crystal; space group; case; method; remark; E_b (positive if bound) [eV]
Ru; P63/mmc; Cu-B pair (Cu on Ru's site and interstitial B), 96-site supercell, 1.94 Å apart, sharing 2 host neighbours, B beside 5 Ru; PBEsol on rescaled r2SCAN geometries; not checked against measurements; 0.246
Al; Fm-3m; Co-N pair (Co on Al's site and interstitial N), 108-site supercell, 1.96 Å apart, sharing no host neighbours, N beside 3 Al; r2SCAN; not checked against measurements; -0.517